Simulation summary

At the harmonic transition-state theory on r²SCAN+rVV10//rev-vdW-DF2 level, the reaction CH3CH2OH* → CH3CH2O* + H* on Ir(111) precovered with 1.9 hfac per nm² (1.61 nm² cell, hfac: hexafluoroacetylacetonate) (remark: the same calculation in rev-vdW-DF2 missed its lab check on clean surfaces' barriers) shows a log10 of the forward rate constant in s⁻¹ (200 °C) of 2.4, a log10 of the forward rate constant in s⁻¹ (300 °C) of 4.3, a log10 of the forward rate constant in s⁻¹ (400 °C) of 5.6 and a log10 of the backward rate constant in s⁻¹ (300 °C, per site at unit coverages) of 8.3.

At the rev-vdW-DF2 level, an ordered monolayer of the carboxylic acid C13H23F3O2 (R-COOH → RCOO* + ½ H2, R = 12,12,12-trifluorododecyl) on adsorbate-free Ag(111) surface (molecules packed at 3.47 per nm², 1 to a cell) (remark: not checked against measurements) shows a reaction energy per molecule (from the uncoated surface and the gas, negative if favourable) of -1.21 eV, a reaction energy per area (from the uncoated surface and the gas, negative if favourable) of -4.2 eV/nm² and a work function of the uncoated surface of 4.81 eV.

At the ωB97M-V/SMD//B3LYP-D4 with no outer waters level, the aqueous conversion of [Te(C2H3O2)(OH)3(H2O)] (distorted square pyramidal, singlet, ligand bound by 1 carboxyl O) to [Te(C2H3O2)(OH)3] (seesaw, singlet, ligand bound by 1 carboxyl O) (balanced by liquid water; ligand, in any protonation state: acetate) (remark: not checked against measurements) shows a standard Gibbs energy change at 25 °C of -6.2 kJ/mol.

At the HSE06 on r²SCAN geometries level, an O atom (bonded to 3 In and 1 Ga; 3.45 Å from the defect) at an O vacancy holding one H (charge +1; as H on metal; the missing O was bonded to 2 In and 2 Zn; nearest metals In at 1.9 Å, Zn at 2.0 Å, Zn at 2.4 Å, In at 2.6 Å and Ga at 3.5 Å) in amorphous indium gallium zinc oxide with an atomic ratio of In:Ga:Zn = 5:1:3 (remark: such values missed their lab check; a learned potential made the glass) shows a quadrupole coupling C_Q of ¹⁷O of -3.17 MHz.

According to LAK on r²SCAN geometries, an O atom (bonded to 2 In and 2 Zn; 3.11 Å from the defect) at an O vacancy holding two H (charge +2; as one H on metal and a hydroxyl; the missing O was bonded to 1 In and 3 Zn; nearest metals In at 1.9 Å, Zn at 2.2 Å, Zn at 2.2 Å, Zn at 2.3 Å and In at 3.3 Å) in amorphous In-Zn oxide (In:Zn = 1:3) (remark: such values missed their lab check; a learned potential made the glass) has a quadrupole coupling C_Q of ¹⁷O of -2.59 MHz.

According to r²SCAN on r²SCAN+rVV10 geometries, a C atom (in C5H7CuO2; bonded to O and 2 C; one of 2 alike) of the adsorbed product of the step Cu(acac)2 → Cu(acac)* + acac* on bare Al(111) slab (adsorption density 0.91 nm⁻²) (remark: the product may have lower forms) has a Bader charge of C (ground state) of 0.82 e and a range of the initial-state C 1s shifts over the like atoms (highest less lowest) of 0.11 eV.

At the PBE0-D4//rev-vdW-DF2 level, solid Fe(C8H9O2)2 (C8H9O2 has SMILES CCOC([O-])=C1C=CC=C1) (molecular crystal, space group P21/c, 4 formula units per primitive cell) (remark: the same calculation in rev-vdW-DF2 missed its lab check on differences between like compounds) shows a static sublimation energy (no vibrations) of 108.0 kJ/mol, a sublimation enthalpy at 298 K (estimated as the static energy minus 2RT) of 103.0 kJ/mol and a D4 dispersion part of the static sublimation energy of 115.6 kJ/mol.

At the rev-vdW-DF2//r²SCAN+rVV10 level, the etch reaction SnF4(s) + 2 Htfac(g) → SnF2(tfac)2(g) + 2 HF(g) (tfac = trifluoroacetylacetonate) of crystalline SnF<sub>4</sub> [I4/mmm] (remark: only r2SCAN+rVV10 has a lab check's verdict) shows an overall reaction energy per atom removed of 0.85 eV.

According to ωB97X-D3(BJ), the transition state of the gas-phase ligand exchange PtH(CH3)(cod) + BH3 → PtH2(cod) + BH2CH3 (singlet path; cod: 1,5-cyclooctadiene) has a magnitude of the imaginary frequency of 176 cm-1, a Pt-B distance (additional bond between the two reactants) of 2.51 Å, a Pt-B Mayer bond order (additional bond between the two reactants) of 0.23 and a total Hirshfeld charge on the first reactant's atoms of 0.28 e.

At the rev-vdW-DF2 level, θ-CuAl<sub>2</sub>(101) (Al/Cu termination) with a NH<sub>2</sub> adlayer (slab area 1.41 × 10⁻¹⁴ cm² per cell) (remark: not checked against measurements) shows a mean formation energy per adsorbate (0.7 per nm², against NH3(g) and H2(g)) of -0.94 eV and a mean formation energy per adsorbate (7.1 per nm², against NH3(g) and H2(g)) of -0.76 eV.

According to DFT-PBEsol, a single Pb adatom on monolayer WS<sub>2</sub> (remark: the same calculation in r2SCAN+rVV10 missed its lab check on metal adatoms) has an adsorption energy from the free atom (negative if bound) of -0.954 eV.

According to r²SCAN+rVV10, a C atom (in C2H6AlO; bonded to 3 H and O) of the adsorbed product of the step O-AlMe2* + N2O → O-AlMe(OMe)* + N2 (earlier: AlMe3 monomer binds at O-H and loses Me as CH4) on low-cristobalite SiO<sub>2</sub> (101) facet terminated by single silanols at 4.9/nm² (adsorption density 0.61 nm⁻²) (remark: the product may have lower forms) has a shortest bond length C-H of 1.09 Å, a longest bond length C-H of 1.10 Å, a bond length C-O of 1.42 Å and a height above the adsorbate-free surface's top heavy atom of 1.8 Å.

According to r²SCAN on HSE06 geometries, a substitutional zirconium impurity at the aluminum site neighboring a substitutional germanium impurity at the aluminum site in α-Al<sub>2</sub>O<sub>3</sub> [R-3c, no. 167] (charge -1, spin 1/2, about C3 symmetry, nucleus: O with 2 Al at 1.78 to 1.79 Å and 1 Zr at 2.02 Å, 2.63 Å from the atom with the most spin, mean of 3 alike) has a quadrupole coupling eQVzz/h of ¹⁷O of -3.52 MHz and a net spin on the atom (in its Voronoi cell) of 0.019 electrons.

At the harmonic transition-state theory on r²SCAN+rVV10//rev-vdW-DF2 level, SiH<sub>4</sub>* → SiH<sub>3</sub>* + H* on Si-terminated C54-TiSi<sub>2</sub>(111) with preadsorbed N(CH<sub>3</sub>)<sub>2</sub> at 3.7 nm⁻² (slab area 1.36 × 10⁻¹⁴ cm² per cell) (remark: the same calculation in rev-vdW-DF2 missed its lab check on clean surfaces' barriers; the barrier may be far too high, as the top wasn't joined to the reactant; any barrier to entering the layer is left out; no saddle, as the path falls straight to the products) shows a log10 of the reaction probability per collision from the gas (300 °C, if the layer doesn't block it) of -4.9.

At the r²SCAN ΔSCF on r²SCAN+rVV10 geometries level, an N atom (in C2H6N; bonded to 2 C, and to Ti of the surface) of the adsorbed product of the step ZrCp(NMe2)3 → Zr(C5H5)(NMe2)2* + NMe2* on clean (100)-oriented TiN surface (adsorption density 0.86 nm⁻²) (remark: not checked against measurements; the program warned about the relaxation's electronic state; the product may have lower forms; the hole is probably overscreened in this small cell) shows a core-level N 1s binding-energy shift (relative to N bonded to 2 C and Zr in gaseous ZrCp(NMe2)3, a mean over 3 such atoms, after adding the adsorbate-free surface's work function) of -2.12 eV and a final-state (screening) part of the N 1s shift (relative to N bonded to 2 C and Zr in gaseous ZrCp(NMe2)3, a mean over 3 such atoms, after adding the adsorbate-free surface's work function) of -1.89 eV.

According to r²SCAN+rVV10, the band of the bend of CH bonded to two C and Pt (the 4th highest in wavenumber of 5 such; 3 modes per cell) at the reacting site after the step Pt(MeCp)Me3 → C9H15Pt* + H* (Pt(MeCp)Me3 dissociates at a C-H bond of the ring's methyl) on Ru(0001), with a quarter layer of O in hcp hollows (2×2) (1.0 nm² cell) (remark: such values missed their lab check in r2SCAN+rVV10; the product may have lower forms) has a harmonic wavenumber of the band's lowest mode of 900 cm-1 and a harmonic wavenumber of the band's highest mode of 916 cm-1.

According to DFT-HSE06, a substitutional lithium impurity at the gallium site neighboring a substitutional iron impurity at the gallium site in monoclinic Ga<sub>2</sub>O<sub>3</sub> (charge -2, spin 5/2, on the Ga site with 6 O at a mean 2.00 Å and the Ga site with 6 O at a mean 2.00 Å, about C1 symmetry, nucleus: O with 2 Ga at 1.81 to 1.93 Å, 1 Fe at 2.01 Å and 1 Li at 2.28 Å, 2.01 Å from the atom with the most spin) has a net p spin on the atom (in its PAW sphere) of 0.080 electrons.

At the r²SCAN on r²SCAN+rVV10 geometries level, the reaction Ge-S + HCl → Ge-Cl + H-S of one molecule with one Ge-S bond in vitreous GeS<sub>2</sub> (at a typical Ge–S–Ge linkage of 98°, breaking bond 2.21 Å, target Ge bonded to 4 S, leaving S to 2 Ge) (remark: barely checked against measurements; a learned potential made the glass; probably about 0.2 eV too low, to judge by coupled cluster on molecules; leaves out any barrier to the bond's final parting) shows a transition-state energy (relative to the free gas and the empty glass) of 1.39 eV and an activation barrier (from the molecule's lowest state beside the bond) of 0.90 eV.

At the DFT-HSE06 level, Ga on Si's site next to Mg on Si's site in 4H-SiC [P63mc] (4H polytype, charge -1, spin 1, on the hexagonal site of Si and the quasi-cubic site of Si, about C1 symmetry, nucleus: C with 3 Si at 1.82 to 1.84 Å and 1 Mg at 2.10 Å, 3.33 Å from the atom with the most spin) (remark: the ground state is unsure) shows an isotropic ¹³C hyperfine coupling a of 8.28 MHz, an axial ¹³C hyperfine coupling b (A∥ = a + 2b) of 4.29 MHz, a net spin on the atom (in its Voronoi cell) of 0.091 electrons, a net s spin on the atom (in its PAW sphere) of 0.004 electrons and a net p spin on the atom (in its PAW sphere) of 0.051 electrons.

According to r²SCAN ΔSCF on r²SCAN+rVV10 geometries, an O atom (bonded to O and 2 Hf of the surface) of adsorbed atomic O on bare monoclinic HfO2(-111) (coverage 0.76 per nm²) (remark: its lab check passed, but had no case like this) has an initial-state part of the O 1s shift (relative to the substrate's own line) of 2.02 eV.

At the ωB97M-V//ωB97X-D3(BJ) level, the bimolecular gas-phase insertion step SiCl<sub>2</sub> + TaF<sub>5</sub> → Ta(SiCl<sub>2</sub>F)F<sub>4</sub> (remark: this method missed its lab check on transition metals' reaction enthalpies) shows a Gibbs energy of reaction at 200 °C and 1 bar of -16.0 kJ/mol, a Gibbs energy of reaction at 300 °C and 1 bar of 0.7 kJ/mol and a Gibbs energy of reaction at 400 °C and 1 bar of 17.3 kJ/mol.

According to HSE06 on r²SCAN geometries, an In atom (bonded to 6 O; to 5 O without the defect; 3.49 Å from the defect) at interstitial H (charge -1; as a hydroxyl; nearest metals Zn at 2.3 Å, Zn at 2.5 Å, Zn at 2.5 Å, Zn at 2.6 Å and Zn at 2.9 Å) in amorphous indium gallium zinc oxide with an atomic ratio of In:Ga:Zn = 1:1:4 (remark: such values missed their lab check, which had only other elements; a learned potential made the glass; metals trap two of the electrons, and in HSE06 such forms are almost never as stable as charge +1; includes a lasting rearrangement of the glass) has a quadrupole coupling C_Q of ¹¹⁵In of 84 MHz.

At the optB88-vdW//rev-vdW-DF2 level, the elementary step CH<sub>3</sub>C(C)NH<sub>2</sub>* + * → CH<sub>3</sub>C(C)NH* + H* on Pt(111) (remark: the same calculation in rev-vdW-DF2 missed its lab check) shows an activation barrier from the adsorbed reactant of 1.06 eV.

According to HSE06 (relaxed in HSE06), hydrogen interstitial defect in amorphous In-Si-Zn oxide of metal composition In:Si:Zn = 3:1:2 (averaged across sites) (remark: a learned potential made the glass; not checked against measurements; in r2SCAN it would probably ionise first at some sites) has a lowest single-hop barrier (charge -1, H moves among the metals) of 0.85 eV.

According to r²SCAN ΔSCF on r²SCAN+rVV10 geometries, a Si atom (in Cl3Si; bonded to 3 Cl, and to O of the surface) of the adsorbed product of the step Si2Cl6 → SiCl3* + SiCl3* (SiCl3 = trichlorosilyl) on clean (10-10) surface of wurtzite ZnO (adsorption density 0.75 nm⁻²) (remark: its lab check passed, but had no case like this; the product may have lower forms) has a core-level Si 2p3/2 binding energy (from the vacuum level of the adsorbate-free surface, calibrated to one measured line) of 108.67 eV.

According to PBEsol + non-self-consistent spin-orbit coupling on rescaled r²SCAN geometries, a freestanding 0.35 nm thick membrane with (111) surface orientation, made of AuAl<sub>2</sub> [Fm-3m, no. 225] (atomic layers: 3, termination: Al on Au (both faces), unrelaxed first interlayer spacing: 0.87 Å, temperature: 300 K, current direction: [10-1]) (remark: not checked against measurements) has a ballistic conductance per width of 4.59 G₀/nm, a ballistic conductance per cross-sectional area of 1.03 ×10¹⁵ S/m², a ratio to the bulk's ballistic conductance per area of 1.54 and a ratio to the bulk's conductivity (at the same constant relaxation time) of 1.51.

According to ωB97M-V/C-PCM//B3LYP-D4, the aqueous reaction with reactants H<sub>2</sub>O and Zn(OH)(SeH)(H<sub>2</sub>O)<sub>2</sub> and products Zn(OH)<sub>2</sub>(H<sub>2</sub>O)<sub>2</sub> and SeH<sub>2</sub> (undissociated species, c = 1 mol/L, pure H2O as implicit solvent only) (remark: checked against only a few measurements) has a Gibbs energy of reaction at 25 °C of 69.5 kJ/mol.

At the DFT-PBEsol level, the fluorine interstitial neighboring substitutional nitrogen in diamond-cubic Ge [Fd-3m, no. 227] (at the measured lattice, charge 0, C1 but nearly Cs symmetry, local vibrational mode: the highest of 4, mainly a stretch of Ge-F) (remark: the structure may be metastable in r2SCAN) shows a harmonic wavenumber (64-site cell, one k-point) of 590 cm-1.

According to rev-vdW-DF2, SiH<sub>4</sub>* → SiH<sub>3</sub>* + H* on Si-terminated tetragonal WSi<sub>2</sub>(112) with 14.5 preadsorbed Si atoms/nm² (slab area 1.24 × 10⁻¹⁴ cm² per cell) (remark: not checked against measurements; the surface itself rearranges; the layer rearranges into a lower form than its reference; an adsorbed state may be short-lived; the search may have missed a lower arrangement of the layer) has a reaction energy (each species adsorbed separately) of -1.31 eV.

At the DFT-r2SCAN level, an interstitial Ni in OSG (SiCOH) (a quarter of bridging linkages CH<sub>2</sub>) (E<sub>F</sub> = (E<sub>VBM</sub> + E<sub>CBM</sub>)/2) (remark: not checked against measurements; the glass is a bond-switching model) shows a most stable charge state of 0.00 e.

At the B3LYP-D4/C-PCM level, SiF<sub>3</sub>-NHSi(CH<sub>3</sub>)<sub>3</sub> + H2O (aq), TS3 of Si-N cleavage, SiCN cluster model (3 further explicit waters, in pure water, associative path; at this point: H transfer) shows a Si-N distance (bond to the leaving group) of 1.773 Å and a magnitude of the imaginary frequency of 543 cm-1.

At the ωB97M-V/C-PCM//B3LYP-D4 with no outer waters and a literature proton hydration energy level, the dissociation of aqueous [Ca(C<sub>6</sub>H<sub>4</sub>O<sub>2</sub>)(H<sub>2</sub>O)<sub>6</sub>] into H⁺ and [Ca(C<sub>6</sub>H<sub>4</sub>O<sub>2</sub>)(OH)(H<sub>2</sub>O)<sub>5</sub>]⁻ (ligand, in any protonation state: catecholate) (remark: the same calculation in ωB97M-V/SMD missed its lab check) shows a pKa at 25 °C of 15.3.